First-principles data

GaIn3Se4 (Pmm2, #25), tin-on-gallium substitution, 1 in 4 by MACE-MPA-0+D3(BJ) (machine-learned potential) => substitution energy 0.49 eV